First-principles data

r2SCAN+rVV10 predicts that K2Ge3O7 (C2/c, no. 15) has a net magnetization of 0.00 μ_B/atom.
r2SCAN, of the electrons alone, at long wavelengths predicts that the yttrium platinum selenide Y2PtSe2 (R-3m, no. 166) has a linear birefringence of 0.554 and an optical index n of 3.120.